Computed values

We ran DFT (PBEsol) on monoclinic Mn2IrNi intermetallic (space group C2/m, no. 12) and found that its average distance from the Ni site to its 12 nearest neighbors is 2.554 Å.
We ran DFT (PBEsol) on monoclinic Ag3CuNi2Sn2 intermetallic (space group Pm, no. 6) and found that its average distance from the Ni site to its 12 nearest neighbors is 2.796 Å.